Q: What does HSE06 give for B8 BaO (temperature: 300)?
A: The lattice thermal conductivity along the c axis at 300 K (BTE, HSE06) is 4.16 W/(m K).
Experiment gives BaO (Fm-3m) a thermal conductivity of 3 W/(m K) (ceramic, 298 K).